{"formula": "an isolated pair of neutral Mn and Ga atoms", "case": "lowest electronic state found, spin-unrestricted", "xc": "scalar-relativistic r2SCAN", "S² expectation value at an internuclear distance of 1.2 Å": 2.08, "S² expectation value at an internuclear distance of 1.3 Å": 6.19, "S² expectation value at an internuclear distance of 1.4 Å": 6.21, "S² expectation value at an internuclear distance of 1.5 Å": 6.26, "S² expectation value at an internuclear distance of 1.6 Å": 6.35, "S² expectation value at an internuclear distance of 1.8 Å": 6.59}
{"formula": "silicon", "case": "Te_Si-Al_Si, in the q = +1 charge state", "xc": "r²SCAN", "remark": "such values missed their lab check; one k-point can split like atoms by about 0.3 eV; the frozen core may make Si's shifts 10 to 20% too large", "average change in silicon 2p binding energy from its perfect-crystal value for 3 atoms 3.0 Å from the defect center (initial-state approximation) [eV]": -0.24, "average change in silicon 2p binding energy from its perfect-crystal value for 3 atoms 3.3 Å from the defect center (initial-state approximation) [eV]": 1.03, "average change in silicon 2p binding energy from its perfect-crystal value for 2 atoms 4.0 Å from the defect center (initial-state approximation) [eV]": 0.21, "average change in silicon 2p binding energy from its perfect-crystal value for 2 atoms 4.1 Å from the defect center (initial-state approximation) [eV]": 0.39, "average change in silicon 2p binding energy from its perfect-crystal value for 3 atoms 4.8 Å from the defect center (initial-state approximation) [eV]": 0.13, "average change in silicon 2p binding energy from its perfect-crystal value for 3 atoms 5.0 Å from the defect center (initial-state approximation) [eV]": 0.40}
{"formula": "rutile-type TiO2 with 2 substitutional La on the Ti sublattice and 1 vacancy on the O sublattice per 8-formula-unit cell", "case": "+2% biaxially strained (110) film, most favorable arrangement found, P1 structure, a ≤ b in the ideal rutile setting", "xc": "GGA-PBEsol", "remark": "the same calculation in PBEsol on the r2SCAN+rVV10 structure missed its lab check; the rutile cell is partly reconstructed; for one orientation of the dopants", "ε_∞ along a": 4.94, "ε_∞ along b": 5.06, "high-frequency relative permittivity parallel to the c axis": 5.48}
{"formula": "amorphous Al2O3 surface with an OH density of 7.2 nm⁻²", "case": "reaction C4H12NOSi* + H2O → C4H13NOSi + OH* at a full inhibitor layer of bis(dimethylamino)dimethylsilane (bound by SiMe2(NMe2)2 + H* → SiC4H12N* + C2H7N; 1.8 per nm²), 1.11 nm² surface unit cell, gas-phase pressure of 10 Pa", "xc": "transition-state theory on HSE06-D3(BJ)//r2SCAN+rVV10", "remark": "r2SCAN+rVV10 missed its lab check on layers' densities and losses; one patch of a glass that a learned potential made; the slab has a lower form", "Arrhenius activation energy at 250 °C, relative to the adsorbed state [eV]": 1.12, "log10 of the forward rate constant from the adsorbed state (s⁻¹) at 250 °C": 2.2, "log10 k_r (reverse reaction, k_r in s⁻¹) at 250 °C": 12.8, "log10 of the reaction probability at 250 °C": -8.8}
{"formula": "O vacancy binding two H atoms in amorphous In-Ga-Zn-O (In:Ga:Zn = 1:4:1)", "xc": "HSE06 (relaxed in HSE06)", "remark": "a learned potential made the glass; not checked against measurements", "site-to-site standard deviation of the lowest H hopping barrier, metal-to-metal hops, q = 0 [eV]": 0.34, "site-to-site spread (one standard deviation) of the lowest elementary-hop barrier from two metal-coordinated H to one metal-coordinated H plus a hydroxyl in the 0 charge state [eV]": 0.44, "σ over sites of the lowest single-step E_a (2 M–H → H2, q = 0) [eV]": 0.14}
{"formula": "the gas-phase reaction HfEt(NMe2)3 → Hf(NMe2)3 + Et", "xc": "a collision-limit estimate on ωB97M(2)//PBE0-D3(BJ)", "remark": "not checked against measurements", "upper-bound log10 k(p→∞) at 200 °C, with k in s⁻¹": -15.3, "upper-bound log10 k(p→∞) at 300 °C, with k in s⁻¹": -9.2, "upper-bound log10 k(p→∞) at 400 °C, with k in s⁻¹": -5.0}
{"formula": "Hf2Si2O5N2 (amorphous)", "case": "reaction Si-N + H2O → Si-OH + H-N of one molecule with one Si-N bond, one 1.69 Å bond picked for low TS energy, with 3 O and 1 N on the attacked Si and 1 Si and 3 Hf on the leaving N, whose other bonds make 95°, 97° and 138° with the reacting bond", "xc": "PBE0-D3(BJ) on r2SCAN+rVV10 geometries", "remark": "a learned potential made the glass; the attacked bond doesn't fully break", "calculated zone-centre energy gap of the cell at the reaction's saddle point [eV]": 4.95, "calculated product-state energy gap of the cell at the Gamma point [eV]": 5.00}
{"formula": "MoOI2 adsorbed on Mo(110) precovered with 14.3 Si per nm²", "case": "1.12 nm² cell", "xc": "rev-vdW-DF2", "remark": "the surface itself rearranges", "closest Mo(ads)–Si(surf) contact [Å]": 2.42, "shortest Mo(adsorbate)–Mo(surface) bond length [Å]": 2.75, "closest I(ads)–Si(surf) contact [Å]": 2.61, "closest O(ads)–Si(surf) contact [Å]": 1.74, "longest Mo-I bond length in the adsorbate [Å]": 2.98, "adsorbate Mo–O bond length [Å]": 2.23}
{"formula": "interstitial H near the interface of HfO2/SiO2 on Si(110)", "case": "2.7 Å into the amorphous SiO2 from interface 4, the lower (110) face of Si against SiO2, bonded to 1 O at charge +1, bonded to 1 H at charge -1, Fermi level at the VBM of Si, against H2 molecules", "xc": "HSE", "remark": "one site in one model; the defect moves or rebonds away from this site; not checked against measurements", "formation energy of the defect with charge q = 0 [eV]": 1.17, "formation energy of the defect with charge q = -1 [eV]": 2.00}
{"formula": "freestanding ZrO2 membrane with (100) faces and 8 cation layers, derived from the tetragonal P42/nmc polymorph", "case": "indexed using lattice constants 3.6 × 3.6 × 5.2 Å, double-sided O adsorption as peroxo species, +1 O per face per lateral cell of 37 Å²", "xc": "PBEsol on r2SCAN+rVV10 geometries", "remark": "not checked against measurements; it may have no barrier to the lower form; rough, as the bare film leaves this phase; only metastable", "E_ads per O bound as peroxide (vs. bare film + O2, negative if favorable) [eV]": 0.613}
{"formula": "[VO(O2)(OH)2]- (solvent: water)", "case": "roughly square pyramidal, singlet, ligand bound by 2 O; ligand, in any protonation state: peroxide", "xc": "B3LYP-D4/C-PCM with 12 explicit outer waters", "average V–O(ligand) bond length [Å]": 1.876, "average V–O(oxo) bond length [Å]": 1.605, "mean V–OH bond distance [Å]": 1.807, "total number of HBs donated to the outer solvating waters": 2, "number of solute–outer water hydrogen bonds with the solute as acceptor": 5}
{"formula": "HfSi2", "sg": "Cmcm", "case": "off-center O on Si's site, the 4c Si site whose nearest neighbor is Si at 2.58 Å", "xc": "PBEsol + defect scattering theory", "remark": "not checked against measurements", "Δρ_0,avg/c in the dilute limit [μΩ cm per at.%]": 54.2}
{"formula": "gadolinium-doped ZrO2 in the polar Pca2_1 phase, Gd on 6.25% of cation sites with compensating V_O on 1.56% of O sites", "case": "(001) film, -1% biaxial strain, Zr30Gd2O63 SQS cell, homogeneous polarization switching via the tetragonal phase", "xc": "GGA-PBEsol", "remark": "the same calculation in r2SCAN+rVV10 missed its lab check; real films switch at far lower fields", "E_c (intrinsic, max. path slope, forward) [MV/cm]": 6.8, "backward-switching intrinsic E_c, from the steepest gradient of the energy–polarization path [MV/cm]": 5.0}
{"formula": "the gas-phase dissociative ionization e⁻ + Si(NEtMe)(OMe)2 → Si(NEtMe)(OMe) + OCH3⁺ (rearranged) + 2 e⁻", "xc": "ωB97M-V//ωB97X-D3(BJ)", "remark": "not checked against measurements", "0 K thermochemical threshold energy [eV]": 9.76}
{"formula": "rutile-type TiO2 with 1 substitutional Mg on the Ti sublattice and 1 vacancy on the O sublattice per 8-formula-unit cell", "case": "most stable configuration found, (110)-oriented film, 0% in-plane biaxial strain, Cm symmetry", "xc": "r2SCAN+rVV10", "remark": "not checked against measurements; for one orientation of the dopants", "strain energy E_strain relative to the zero-stress cell [meV per formula unit]": 0.0, "mean in-plane stress (positive for tension) [GPa]": 0.0}
{"formula": "the gas-phase protolysis MoO2Cl2 + CH3OH → MoO2(CH3O)Cl + HCl", "xc": "CCSD(T)//ωB97X-D3(BJ)", "remark": "the same calculation in ωB97M-V missed its lab check on transition metals' reaction enthalpies", "H(products) − H(reactants) at 298 K [kJ/mol]": 5.2}